Computed values

MgPbSe2 (R-3m) / GW (G0W0 from PBEsol) / theoretical band gap 1.28 eV